Compound & Space group & System & Method & Computed band gap Eg [eV] & experiment \\
\hline
intermetallic NbMo₂ & P4/nmm & - & OFR2 & 0.00 & - \\
intermetallic TaPdCu & P-6m2 & - & DFT-LDA & 0.00 & - \\
intermetallic Lu₂PdAg & P4/mmm & - & LDA (VWN) & 0.00 & - \\
intermetallic MgSc₃Ru₂ & P4/mmm & - & HSE & 0.00 & - \\
A-type lanthanum sesquioxide & - & - & vdW-DF-cx & 3.84 & band gap = 5.8 eV (hexagonal) \\
Ca₃PBr₃ & Pm-3m & -1.5% uniaxial strain along [001] & TASK & 2.78 & - \\
K₆OTe₂ & P-3m1 & - & SOGGA11-X & 4.11 & - \\
intermetallic LaNiBi & F-43m & +1.2% shear strain between [001] and [110] & DFT-LDA & 0.40 & - \\
ordered GaP₀.₇₅As₀.₂₅ & P3m1 & -1% biaxial strain in the (11-20) plane & HISS & 2.01 & GaP0.75As0.25 (alloy, F-43m): band gap = 2.12 eV (300 K, indirect, single-crystal epitaxial film, optical measurement) \\
LaAuO₂ (lanthanum gold oxide) & R-3m & - & HSE & 3.70 & - \\
Lu₄Pd₃PtP₄ (lutetium palladium platinum phosphide) & Fmm2 & - & HSE & 0.00 & - \\
TiGeN₂O & Cc & - & PBEsol+U & 2.60 & - \\